{"compound": "orthorhombic yttrium nickel gallium germanide (Y2NiGaGe5)", "space_group": "Amm2, No. 38", "method": "DFT-r2SCAN", "volume per atom [Å^3/atom]": 19.2}
{"compound": "V4O5F7", "space_group": "P1", "method": "r²SCAN+U", "volume per atom [Å^3/atom]": 12.3}
{"compound": "monoclinic calcium aluminum germanide (Ca3Al2Ge4)", "space_group": "C2/m, No. 12", "method": "DFT-r2SCAN", "volume per atom [Å^3/atom]": 22.2}
{"compound": "tetragonal intermetallic CaY5In4", "space_group": "P4/mmm, No. 123", "method": "DFT-r2SCAN", "volume per atom [Å^3/atom]": 28.8}
{"compound": "rhombohedral intermetallic Co3Ga4", "space_group": "R-3m, No. 166", "method": "DFT-r2SCAN", "volume per atom [Å^3/atom]": 12.8}
{"compound": "tetragonal Hg2Cs3Cl2F5", "space_group": "I4/mmm, No. 139", "method": "r²SCAN+rVV10", "volume per atom [Å^3/atom]": 23.1}
{"compound": "Cs6AuBr2Cl3", "space_group": "C2/m", "method": "r²SCAN+rVV10", "volume per atom [Å^3/atom]": 43.9}
{"compound": "Ti2Ir3Zn2", "space_group": "C2/m", "method": "DFT-r2SCAN", "volume per atom [Å^3/atom]": 14.8}
{"compound": "rhombohedral intermetallic Ni3AuBi8", "space_group": "R-3, No. 148", "method": "DFT-r2SCAN", "volume per atom [Å^3/atom]": 24.5}
{"compound": "tetragonal Mn2O2Se", "space_group": "I4/mmm, No. 139", "method": "DFT-r2SCAN", "volume per atom [Å^3/atom]": 13.5}
{"compound": "rhombohedral calcium yttrium selenide (CaY4Se5)", "space_group": "R-3m, No. 166", "method": "DFT-r2SCAN", "volume per atom [Å^3/atom]": 24.3}
{"compound": "tetragonal intermetallic Ba4LaIn5", "space_group": "P4/mmm, No. 123", "method": "DFT-r2SCAN", "volume per atom [Å^3/atom]": 37.2}
{"compound": "monoclinic V2O4F", "space_group": "Cc, No. 9", "method": "r²SCAN+U", "volume per atom [Å^3/atom]": 14.2}
{"compound": "CsPuSnF6", "space_group": "P1", "method": "DFT-r2SCAN", "volume per atom [Å^3/atom]": 20.2}
{"compound": "monoclinic thallium lead neptunium chloride (TlPb2NpCl8)", "space_group": "P2/m, No. 10", "method": "r²SCAN+U", "volume per atom [Å^3/atom]": 33.5}
{"compound": "monoclinic bismuth indium sulfide (BiInS2)", "space_group": "P21/m, No. 11", "method": "r²SCAN+rVV10", "volume per atom [Å^3/atom]": 27.6}